When Sr3Bi2O8 in R-3m is calculated with HISS+SOC, the atomic volume is 17 Å^3/atom. When AlFBrI in R3m, no. 160 (on the lattice of ScFBrI) is calculated with DD-PBE0, the calculated band gap is 2.7 eV. We ran mBEEF on Cs2GeCl2Br2 in I4/mmm and found that its directional harmonic mean hole mass ⟨1/mh*⟩⁻¹ is 0.318 m_e. When TiTaNb6 in Amm2, no. 38 (on the lattice of TiTaW6) is calculated with DFT (r2SCAN), the electron-phonon resistivity at 300 K is 32 μΩ·cm. When KLiF2 in R-3m, no. 166 is calculated with HSE06+BSE, the binding energy Eb of the lowest-energy direct exciton is 2.488 eV, the lowest dipole-allowed exciton energy is 4.920 eV and the 589 nm refractive index with excitonic contributions included is 1.405. When BaLaO2Cl in P4mm, no. 99 is calculated with BLYP, the atomic volume is 27 Å^3/atom. We ran HISS+SOC on pyrochlore cadmium pyrotantalate and found that its calculated lowest direct band-gap energy E_dir is 4.841 eV. When LaCo3Cu2 in P6/mmm, no. 191 is calculated with WC, the average DOS within approximately ±0.4 eV of the Fermi level is 0.946 states/eV per atom, the spin polarization around the Fermi energy is -56.40 % and the maximum site-projected spin moment is 1.358 μ_B.